DFT results

1. zinc-blende AlP (F-43m): MACE-MPA-0 (machine-learned potential) energy relative to wurtzite -6.80 meV atom⁻¹
2. NaCrO2 (C2/m), +3% biaxial strain in the (001) plane: DFT (PBEsol) atomic volume 10.4 Å3/atom
3. ordered Sb₂Se₁.₅Te₁.₅, atomically thin sheet, ε = +2.25% along the shortest lattice translation, zero transverse strain: HSE06@PBE calculated energy band gap 0.84 eV
4. CuNi₂Ti (#225), same cell size and shape as TiNi₂Au: r2SCAN meta-GGA calculated energy band gap 0.00 eV
5. Ir2PdNiGe4 (Pm): PET-OMat-S (machine-learned potential) atomic volume 15.6 Å3/atom
6. ScAlIn2O6 (R3), +2.4% biaxial strain in the (10-10) plane, other dimensions held: B3LYP calculated smallest valence-to-conduction band gap at the same k-point 4.266 eV
7. Bi₃SbSe₆, atomically thin sheet: PBEsol+D3(BJ) electron affinity 4.89 eV
8. Ge₂SbInTe₅ (#156), P3m1 ordering, 10% unlike pairs: r2SCAN meta-GGA (remark: doubtful: it includes the strain energy of another functional's geometry) total energy with respect to the P3m1 configuration with 20% unlike-atom pairs 8.922 meV atom⁻¹